LAK + Landauer transport gives CsCl-type NiAl(110) with 3.4 O/nm² at its interface with another CsCl-type NiAl(110) (stack given from the bottom upwards, close-packed rows aligned) (remark: the same calculation in r2SCAN missed its lab check on sharp joins of pure metals; an idealized interface) a RA product of 0.935 fΩ m², an electron reflection coefficient R (mean) of 48.9 % and a Landauer conductance per unit cross-sectional area of 0.5231 ×10¹⁵ S/m².